First-principles data

We ran HSE on La₂RuIr₃ (space group P6₃/mmc, No. 194) and found that its average DOS within approximately ±0.4 eV of the Fermi level is 0.538 states/eV per atom.
We ran DFT-LDA on Cd substituting for Mg in CaMgSn (space group Pnma, No. 62) (doped with 12.5% cadmium) (remark: doubtful: the cell isn't fully relaxed) and found that its average DOS within approximately ±0.4 eV of the Fermi level is 0.193 states/eV per atom.
When a neutral S vacancy in Pd₃In₂S₂ (space group R3̄m, No. 166) (28-atom host supercell, chemical potentials taken from the elemental phases) is calculated with MS-B86bl (remark: doubtful: it includes the strain energy of another functional's geometry), the formation energy E_f is 1.65 eV.
When gamma-MoC (space group P-6m2) is calculated with PBEsol+DMFT, the maximum PM-phase persistent d-shell moment is 0.047 μ_B, the largest instantaneous d-electron local moment is 1.704 μ_B and the QP mass enhancement is 1.061.
When a film, in (010) orientation, of SrAg₂In₅ (ca. 12 Å thick, in the ordered crystal's own setting) is calculated with r²SCAN, the computed band-gap energy is 0.00 eV.
We ran r²SCAN on the NaPbIrH₆ (110) surface (space group F4̄3m, No. 216) (10.4-Å-thick slab) and found that its electron affinity (EA) is 2.61 eV.
When Y₂MnAsO₈ (space group I4̄m2, No. 119) is calculated with GGA-PBEsol, the minimum optical phonon frequency ω_min at the Γ point (imaginary modes negative) is 81.31 1/cm.
We ran r²SCAN on Ca3Ir2Si4 (space group C2/m) and found that its cell parameter a is 11.07 Å, its cell length b is 4.143 Å and its c is 8.017 Å.
We ran N12 on Mn3Co4Pt (space group P-4m2) (remark: doubtful) and found that its average DOS within approximately ±0.4 eV of the Fermi level is 1.325 states/eV per atom, its spin polarization near the Fermi level is -26.69 % and its largest atomic spin magnetic moment is 2.736 μ_B.
We ran r²SCAN on VMo₇ (space group R3̄m, No. 166) and found that its average DOS within approximately ±0.4 eV of the Fermi level is 0.525 states/eV per atom.
When NiCuS4 (space group C2/c) is calculated with HSE, the computed band-gap energy is 0.00 eV.
We ran HSE06+D3 on SnSiS₂Se₂ (space group P1, No. 1) and found that its reciprocal of the direction-averaged inverse hole effective mass is 0.530 m_e.
We ran DFT-LDA on the ZrCuSi₂ (100) surface (space group P4/nmm, No. 129) (3.7-Å-thick slab) and found that its work function Φ is 4.88 eV.
When a neutral N vacancy in NiC₂N₂S₂ (space group C2/m, No. 12) (42 atoms/cell) is calculated with rVV10, the computed highest occupied to lowest unoccupied eigenvalue gap is 0.064 eV.
We ran GGA-PBEsol on Lu substituting for Ba (9-fold site) in Ba₅V₅O₁₄ (space group P3̄m1, No. 164) (1 out of 5) and found that its substitution energy E_sub is 1.39 eV.
When Mg₂PtAg₃ (space group P2/m, No. 10) is calculated with r²SCAN, the mean atomic volume is 17.1 Å³/atom.
We ran GGA-PBEsol on Nb2VRu6Zn3 (space group Immm) and found that its heat of formation is -0.23 eV atom⁻¹.
When Cd substituting for Zr in ZrO₂ (space group Pca2₁, No. 29) (doped with 12.5% cadmium) is calculated with GGA-PBEsol, the total magnetic moment per cell is 2 μ_B and the largest atomic spin magnetic moment is 0.257 μ_B.
When F substituting for O (site 2 of 2) in a sheet of MoO₂Cl₂ (1 out of 8) is calculated with r2SCAN+rVV10 (remark: doubtful: it includes the strain energy of another functional's geometry), the substitution energy E_sub is -0.81 eV.
When the Cs₂PoI₆ (111) surface (space group Fm3̄m, No. 225) (6.8-Å-thick slab) is calculated with HSEsol, the electron affinity (EA) is 3.79 eV.
We ran HSE on the Ge₆SiC (112̄0) surface (space group R3m, No. 160) (7.6-Å-thick slab) and found that its computed band-gap energy is 0.51 eV.
We ran rVV10 on HfZrS₃Se (space group C2/m, No. 12) and found that its electron effective mass m* is 0.57 m_e.
We ran EAM (force field) on the NiAl₂ (100) surface (space group C2/m, No. 12) (19.2-Å-thick slab) and found that its E_surf is 1.26 J/m².
When a film, in (100) orientation, of Ba₂OHI (about 12 Å thick, orientation given in the ordered crystal's axes, with calcium in place of the outermost barium) is calculated with GGA-PBEsol, the computed band-gap energy is 3.37 eV.